r2SCAN+rVV10 run on unsupported 6-cation-layer HfO2 (001) slab cleaved from the tetragonal P42/nmc phase, Miller indices referred to a 3.6 × 3.6 × 5.2 Å cell, under +3% biaxial strain, clean surfaces (remark: the same calculation in HSE06 missed its lab check; it may have no barrier to the lower form; only metastable; the k-mesh can miss a band edge) finished: ionization energy (IE) from the bulk VBM to the mean vacuum level of the two faces = 7.70 eV
r2SCAN+rVV10 run on freestanding Hf0.5Zr0.5O2 membrane with (001) faces and 6 cation layers, derived from the polar oIII polymorph (Pca2_1), polar along c, alternating Hf/Zr cation planes, 26 Å² surface cell with 2 NH3 added per face, faces named after the polarization direction as cut (remark: not checked against measurements; the film left that phase as it relaxed, and what it became depends on the search; sensitive to the arrangement of H; the k-mesh can miss a band edge) finished: ionization potential of the positively poled surface = 4.35 eV, ionization energy of the negative polar surface = 4.36 eV
r2SCAN+rVV10 run on a free-standing (111) film of 5 cation layers cut from non-polar orthorhombic (Pbcn) ZrO2, indexed on a 5.0 × 5.6 × 5.2 Å cell, with 1 HF taken up on each face per 48 Å² cell (remark: not checked against measurements; the Pbcn crystal isn't quite a minimum; it may have no barrier to the lower form; sensitive to the arrangement of H; only metastable; the k-mesh can miss a band edge) finished: ionisation energy on the higher-vacuum-level side = 7.35 eV, ionization energy of the surface with the lower vacuum level = 6.80 eV, electron affinity χ on the side with the higher vacuum level = 3.08 eV, electron affinity (E_vac − EC), lower-E_vac surface = 2.52 eV, calculated band-gap energy (counting any surface states) = 4.27 eV
HSE06 on r2SCAN+rVV10 geometries run on a free-standing (100) film of 2 cation layers cut from α-PbO2-type (Pbcn) SnO2, indexed on a 4.7 × 5.7 × 5.2 Å cell, bare (remark: this method missed its lab check; the k-mesh can miss a band edge) finished: ionization energy (IE) from the bulk VBM to the mean vacuum level of the two faces = 9.63 eV